DFT results

compound & system & functional & remark & vacuum level (VL) shift due to the adsorbate, referenced to the adsorbate-free surface [eV] \\
\hline
(101) surface of α-cristobalite SiO2 with a single-silanol density of 4.9 nm⁻² & adsorbed product of the step W(CO)6 → W(CO)5* + CO, adsorption density 0.61 nm⁻² & r²SCAN on r²SCAN+rVV10 geometries & the product may have lower forms & 0.31 \\
clean m-HfO2(-111) & intact adsorbed AlMe3, adsorption density 0.76 nm⁻² & r²SCAN on r²SCAN+rVV10 geometries & - & 0.25 \\
hydroxylated α-Al2O3 (0001) facet with bridge-bonded OH at a surface concentration of 15.3/nm² & adsorbed product of the step O-H* + O-Si(SiCl3)Cl2* → (O)2Si(SiCl3)Cl* + HCl (earlier: Si2Cl6 binds at O-H and loses Cl as HCl; SiCl3 = trichlorosilyl), adsorption density 0.73 nm⁻² & r²SCAN on r²SCAN+rVV10 geometries & the product may have lower forms & 1.04 \\
fluorinated ZnO(10-10) surface of wurtzite, 11.9 F per nm² & intact adsorbed EtOH, adsorption density 0.75 nm⁻² & r²SCAN on r²SCAN+rVV10 geometries & the surface is metastable, as it has a lower form & -0.51 \\
OH-terminated m-ZrO2(-111) (4.5 bridging OH nm⁻²) & intact adsorbed pyrrole, adsorption density 0.75 nm⁻² & r²SCAN on r²SCAN+rVV10 geometries & - & -0.03 \\
clean β-Si3N4(10-10) surface & reacted SiH4 (split into SiH3 (on N) and H (on Si)), adsorption density 0.76 nm⁻² & r²SCAN on r²SCAN+rVV10 geometries & other products may be lower & -0.34 \\
hydrogen-passivated Ge(100)-2×1 surface with a single H on every dimer atom & adsorbed product of the step Ge-H* + SiH3(NiPr2) → Ge-SiH3* + HNiPr2, adsorption density 0.78 nm⁻² & r²SCAN on r²SCAN+rVV10 geometries & the product may have lower forms & -0.02 \\
GaN(10-10) surface with every topmost Ga capped by one NH2 and every topmost N by one H & intact adsorbed HfCl4, adsorption density 1.01 nm⁻² & r²SCAN on r²SCAN+rVV10 geometries & - & 2.06 \\